Calculated properties

monoclinic Ga₂O₃ (+2% (100) biaxial strain, out-of-plane dimension fixed) was studied in GFN1-xTB (tight binding), where its energy relative to the unstrained cell equals 6.622 meV/atom and its mean in-plane stress, positive in tension equals 4.448 GPa.
ZrCoAs in F4̄3m, #216 was studied in DFT-r2SCAN, where its volume equals 16 Å³ per atom.